DFT results

formula, functional, "electrons per atom (filled shells, As 4p)", "band centre from the Fermi level (filled shells, As 4p) [eV]"
AsCNb2 MAX phase, r2SCAN, 3.6, -4.06